Calculated properties

[optB88-vdW//rev-vdW-DF2] reaction PtCl2(CO)2* → PtCl2(CO)* + CO* on Si-terminated PtSi(011) (axes b < a < c) precovered with 5.7 I per nm², 1.58 nm² surface supercell (remark: the same calculation in rev-vdW-DF2 missed its lab check on clean surfaces' barriers; the surface itself rearranges; the layer rearranges into a higher form than its reference, and a lower one may exist; getting through the layer probably has a higher barrier; only an estimate, as no saddle converged; it binds differently on the clean surface; the clean surface's value is doubtful): transition-state destabilization relative to the clean surface, both energies referenced to the gas (positive = less stable) = 2.37 eV
[rev-vdW-DF2] dissociation of adsorbed SiH3CH3 into adsorbed SiH2CH3 and H on O-covered, Si-terminated tetragonal WSi2(112) (12.9 O nm⁻²), 1.24 nm² surface supercell (remark: this method missed its lab check on clean surfaces' barriers; the surface itself rearranges; may include a further rebuilding of the surface; it binds differently on the clean surface): transition-state destabilization relative to the clean surface, both energies referenced to the gas (positive = less stable) = 0.62 eV
[r2SCAN+rVV10//rev-vdW-DF2] the reaction SiH2I2* → SiHI2* + H* on Co/Si-terminated CoSi(100) precovered with 4.3 PF3 per nm², 1.17 nm² cell (remark: the same calculation in rev-vdW-DF2 missed its lab check on clean surfaces' barriers; the slab's lower magnetic state isn't used; it binds differently on the clean surface; the clean surface's value is doubtful): transition-state destabilization relative to the clean surface, both energies referenced to the gas (positive = less stable) = 1.09 eV
[r2SCAN+rVV10//rev-vdW-DF2] Cl loss from SiH3Cl* to give SiH3* and Cl* on the Si-terminated (110) facet of Mo3Si already carrying 8.9 Si adatoms per nm², 1.35 nm² surface supercell (remark: the same calculation in rev-vdW-DF2 missed its lab check on clean surfaces' barriers; it binds differently on the clean surface): transition-state destabilization relative to the clean surface, both energies referenced to the gas (positive = less stable) = 1.52 eV
[r2SCAN+rVV10//rev-vdW-DF2] adsorbed N2H4 → adsorbed NH2NH + adsorbed H on Ru(0001) bearing 3.1 Me-amd ligands per nm², 1.59 nm² cell, Me-amd: N,N'-dimethylacetamidinate (remark: the same calculation in rev-vdW-DF2 missed its lab check on clean surfaces' barriers; the clean surface's cell may differ in width): transition-state destabilization relative to the clean surface, both energies referenced to the gas (positive = less stable) = 0.95 eV
[RPBE//rev-vdW-DF2] elementary step Si₂Cl₆* → SiCl₂SiCl₃* + Cl* on the Si termination of TaSi₂(101̄2) at 5.2 nm⁻² I precoverage, lateral cell area: 1.53 nm² (remark: the saddle has no imaginary mode on a rigid slab; it binds differently on the clean surface): transition-state destabilization relative to the clean surface, both energies referenced to the gas (positive = less stable) = 1.62 eV
[optB88-vdW//rev-vdW-DF2] reaction Rh(acac)(cod)* + H* → Rh(cod)* + Hacac* on Rh(111) precovered with 5.1 H per nm², 1.57 nm² cell, Hacac: acetylacetone (enol), acac: acetylacetonate, cod: 1,5-cyclooctadiene (remark: the same calculation in rev-vdW-DF2 missed its lab check on clean surfaces' barriers; a lower path, on which other bonds change too, may exist; the clean surface's value is doubtful; the clean surface's cell may differ in width): transition-state destabilization relative to the clean surface, both energies referenced to the gas (positive = less stable) = -0.17 eV
[rev-vdW-DF2] reaction SiH3N(CH3)2* → N(CH3)2* + SiH3* on Si-terminated MnP-type RhSi(011) (axes b < a < c) precovered with 3.8 N(CH3)2 per nm², 1.58 nm² surface supercell (remark: this method missed its lab check on clean surfaces' barriers; the layer rearranges into a higher form than its reference, and a lower one may exist; only an estimate, as no saddle converged; it binds differently on the clean surface): transition-state destabilization relative to the clean surface, both energies referenced to the gas (positive = less stable) = 0.99 eV
[optB88-vdW//rev-vdW-DF2] the reaction Ir(C2H4)2(Cp)* → Ir(C2H4)2* + (Cp)* on Ir(111) precovered with 7.4 O per nm², 1.61 nm² cell (remark: the same calculation in rev-vdW-DF2 missed its lab check on clean surfaces' barriers; the barrier may be far too high, as the path may not begin at the reactant's lowest pose; the clean surface's value is doubtful; DFT didn't follow the whole path): transition-state destabilization relative to the clean surface, both energies referenced to the gas (positive = less stable) = 0.46 eV
[RPBE//rev-vdW-DF2] reaction (CH3)3CNH2* → (CH3)3CNH* + H* on Mo(110) with 1.1 toluene per nm² preadsorbed, 1.75 nm² surface supercell (remark: the clean surface's cell may differ in width): transition-state destabilization relative to the clean surface, both energies referenced to the gas (positive = less stable) = 0.17 eV
[optB88-vdW//rev-vdW-DF2] H loss from SiH4* to give SiH3* and H* on the Si-terminated (10-12) facet of NbSi2 already carrying 13.7 Si adatoms per nm², 1.53 nm² surface supercell (remark: the same calculation in rev-vdW-DF2 missed its lab check on clean surfaces' barriers; the layer has a lower arrangement that the search missed; it binds differently on the clean surface): transition-state destabilization relative to the clean surface, both energies referenced to the gas (positive = less stable) = 1.05 eV
[rev-vdW-DF2] dissociation of adsorbed Ni(CH2CHCH2)2 into Ni(CH2CHCH2)(CH2CCH2)* and H* on Si-terminated NiSi2(111) bearing 5.2 CH2CHCH2 per nm², 1.15 nm² surface supercell (remark: this method missed its lab check on clean surfaces' barriers; the layer has a lower arrangement that the search missed; the surface itself rearranges; the search may have missed a lower arrangement of the layer; it binds differently on the clean surface): transition-state destabilization relative to the clean surface, both energies referenced to the gas (positive = less stable) = 3.43 eV